When the reaction Cl* + H* → HCl(g) (recombinative desorption) at the two atoms of one dimer (Si-Cl and Ge-H) on otherwise Cl-covered Si(001)-2×1 (2.36 nm² cell) is calculated with r2SCAN+rVV10, the Cl-H distance at the transition state (a bond that the reaction forms) is 1.34 Å, the Ge-H distance at the transition state (a bond that the reaction breaks) is 2.45 Å, the Si-Cl distance at the transition state (a bond that the reaction breaks) is 2.45 Å and the lower bound on the transition state's imaginary frequency is 93 cm-1.
When the reaction Cl* + H* → HCl(g) (recombinative desorption) with one atom from each of two neighbouring top atoms that aren't dimerised (SiH-Cl and SiH-H) on Si(001)-2×1, otherwise covered with H, at −1.5% in-plane strain (2.29 nm² supercell) is calculated with r2SCAN+rVV10, the Cl-H distance at the transition state (a bond that the reaction forms) is 1.95 Å, the Si-H distance at the transition state (a bond that the reaction breaks) is 1.70 Å, the Si-Cl distance at the transition state (a bond that the reaction breaks) is 3.17 Å and the lower bound on the transition state's imaginary frequency is 574 cm-1.